{"formula": "HgS (mercuric sulfide)", "sg": "P42/mnm, #136", "case": "neutral vacancy on the S sublattice, 32-atom supercell", "xc": "r2SCAN meta-GGA", "average outward breathing displacement of the defect's nearest neighbours [Å]": -0.130, "maximum atomic displacement in the host lattice [Å]": 0.774}
{"formula": "SnBr2 (stannous bromide)", "sg": "P63/m, #176", "case": "neutral Sn on the Br site (2-fold site), 36-atom supercell", "xc": "r2SCAN+rVV10", "average outward breathing displacement of the defect's nearest neighbours [Å]": 0.058, "maximum atomic displacement in the host lattice [Å]": 0.523}